First-principles data

LDA run on Zn7S6Se [#160] finished: E_f = -0.90 eV atom⁻¹